Within HSEsol, Ge substituting for Ga in Sc3GaCN in P-3m1 (1 in 6) is found to have a DOS near E_F (about ±0.4 eV) of 0.360 states/eV per atom. Pd incorporated on the Cu sublattice in MgPtCuIn in F-43m (substitution level 1/8) was studied in r2SCAN, where its lattice parameter along the a axis equals 6.385 Å, its average nearest-neighbor distance at the 8-coordinate dopant site equals 2.769 Å and its per-atom volume change ΔV/V_0 equals 0.336 %. Within PET-OMAD-S (machine-learned potential), Mg3ZnMo4O16 in C2 is found to have an ω_max(Γ) of the simulation cell of 870.0 1/cm and an E_mix (ref. ZnMoO4 and MgMoO4, both P2/c) of -0.340 meV/atom. Within r2SCAN, a neutral Co monovacancy (6-fold site) in NbCo5 in F-43m (supercell size: 24 atoms, chemical potential limit: Nb-rich) (remark: doubtful: it includes the strain energy of another functional's geometry) is found to have an energy of formation of 0.78 eV. Within SevenNet-0 (machine-learned potential), a (100) slab of Hg3ZnTe4 in I-42m (thickness t = 16.0 Å) is found to have a surface formation energy of 0.24 J/m2. Al incorporated on the Mo sublattice in Mo2Ga2C in P63/mmc (25% Al-doped) was studied in r2SCAN, where its DOS near E_F (about ±0.4 eV) equals 0.360 states/eV per atom. The (110) surface of Ti2MoFe in P4/mmm (8.5 Å film) was studied in PBEsol, where its WF equals 4.43 eV. Within HSE06, Sb incorporated on the Nb sublattice in layered LiNbO2 (substitution level 1/8) is found to have a calculated widest gap in the density of states around E_F of 1.184 eV and a calculated gap between the highest occupied and lowest unoccupied levels of 0.531 eV. A neutral Mn antisite on the Sc site in Sc2MnPt9 in P4/mmm (supercell of 24 atoms) was studied in r2SCAN, where its DOS near E_F (about ±0.4 eV) equals 0.684 states/eV per atom, its spin polarization P close to the Fermi level equals 13.93 %, its net spin magnetisation per cell equals 13.61 μ_B and its largest local magnetic moment (spin contribution) equals 4.072 μ_B. Within HSE06, Sc4In2Al2ON7 in Cm (dopants close together) is found to have a calculated widest gap in the density of states around E_F of 1.891 eV and a calculated gap between the highest occupied and lowest unoccupied levels of 0.000 eV. Within HSE06, a (010) film of Hg3ZnS4 (about 8 Å thick (on the ordered crystal's own axes), with Te for the outermost S) is found to have a calculated energy gap of 1.68 eV. Within AM05, La4Te2SeS in P2/m is found to have a DOS near E_F (about ±0.4 eV) of 0.525 states/eV per atom. Within r2SCAN, InAl4As4Sb in Cm is found to have a volume per atom of 25.2 A^3/atom. Within r²SCAN+rVV10, neutral O in an interstitial position in Pd6AgSb in P4/mmm (supercell size: 32 atoms, reference: pure elements) (remark: doubtful: it includes the strain energy of another functional's geometry) is found to have an energy of formation of 0.34 eV. The (001) surface of Y5Ir2 in C2/c (10.6 Å film) was studied in CHGNet 0.3.0 (machine-learned potential), where its surface formation energy equals 0.84 J/m2. Within PBEsol, Ba incorporated on the Rb sublattice in Rb2LiAlH6 in Fm-3m (substitution level 1/8) is found to have a substitution energy of -0.38 eV.